Simulation summary

BaSrO2 (Cmmm) | DFT-HSE06 | computed Eg: 3.17 eV
SrPd4Si2 (P42/mnm) | DFT-r2SCAN | electronic DOS in a window of about ±0.4 eV centered on the Fermi energy: 0.442 states/eV per atom
SnGe7Te4 (Cm) | r²SCAN+rVV10 | cell volume per atom: 28.7 Å3/atom
RbBa2TaO5 (Immm) | DFT-r2SCAN | formation energy from the elements: -2.95 eV per atom